Simulation summary

1. Sr2CuO3 (strontium copper oxide) (Immm): r2SCAN+U magnetic moment per atom 0.00 Bohr magnetons per atom
2. Li8La4TiNb7O28 (Pm): r²SCAN magnetic moment per atom 0.00 Bohr magnetons per atom
3. Nb4FeP (niobium iron phosphide) (P4/nbm): r²SCAN magnetic moment per atom 0.00 Bohr magnetons per atom
4. W: r²SCAN magnetic moment per atom 0.00 Bohr magnetons per atom
5. Fe6Zn5 intermetallic (C2/m): r²SCAN magnetic moment per atom 1.38 Bohr magnetons per atom
6. Y12Co6Ge (yttrium cobalt germanide) (Im-3): r²SCAN magnetic moment per atom 0.03 Bohr magnetons per atom
7. CaGa2Te2S2 (R-3m): r2SCAN+rVV10 magnetic moment per atom 0.00 Bohr magnetons per atom
8. Nb3GaC2 (niobium gallium carbide) (P63/mmc): r²SCAN magnetic moment per atom 0.00 Bohr magnetons per atom
9. MgCrF6 (R-3): r2SCANh (remark: the magnetic order is undecided) magnetic moment per atom 0.25 Bohr magnetons per atom
10. Gd(C6H4O3N)(SO4)·2H2O (P-1): r2SCAN+rVV10 (remark: the magnetic order is undecided) magnetic moment per atom 0.27 Bohr magnetons per atom
11. SnBaTeO6 (P312): r²SCAN magnetic moment per atom 0.00 Bohr magnetons per atom
12. KCaCO3F (P-6m2): r²SCAN magnetic moment per atom 0.00 Bohr magnetons per atom
13. HfMoO4 (hafnium molybdenum oxide) (Cmmm): r2SCAN0 (remark: the magnetic order is undecided) magnetic moment per atom 0.33 Bohr magnetons per atom
14. CdI2-type SiS2: r2SCAN+rVV10 magnetic moment per atom 0.00 Bohr magnetons per atom
15. Sc4AsTe3 (I4/mmm): r2SCAN+rVV10 magnetic moment per atom 0.00 Bohr magnetons per atom
16. Si2Se (Cmcm): rev-vdW-DF2 magnetic moment per atom 0.00 Bohr magnetons per atom